Computed values

Ni1 W3 [Fm-3m, cubic], constrained to the TaW3 lattice
functional: GGA-PBEsol
density of states within about 0.2 eV of the Fermi level: 1.079 states/eV per atom
mean Fermi velocity: 1.981 10⁵ m/s
largest spin moment on one atom: 0.000 μB